{"compound": "bare (010) surface of NiSi (space group Pnma, b < a and b < c)", "system": "surface Ni atom (bonded to 4 Si, and to Br of the adsorbate; 0.2 Å above the adsorbate-free surface's top heavy atom) beside reacted SiBr4 (split into Br3Si (on Ni and Si) and Br (on Si)), coverage 0.89 per nm²", "method": "PBEsol ΔSCF on r²SCAN+rVV10 geometries", "remark": "its lab check passed, but had no case like this; the thin slab distorts; the surface is metastable, as it has a lower form; other products may be lower", "binding energy offset of the nickel 2p3/2 photoemission peak from the substrate's own peak [eV]": -0.81}